Computed values

When Al2Si2S5O (Cm, monoclinic) is calculated with DFT-HSE06, the mean shortest distance from O to any other atom is 1.680 Å and the mean shortest distance from S to any other atom is 2.150 Å. When NiSr2BaO4 (C2/c, monoclinic) is calculated with DFT-PBEsol, the mean shortest distance from O to any other atom is 2.003 Å. We ran DFT-r2SCAN on Ag2CO3 (silver carbonate) (P2_1/m, monoclinic) and found that its mean shortest distance from O to any other atom is 1.287 Å. When AuLaSO2 (P2_1, monoclinic) is calculated with DFT-r2SCAN, the mean shortest distance from O to any other atom is 2.029 Å and the mean shortest distance from S to any other atom is 2.314 Å.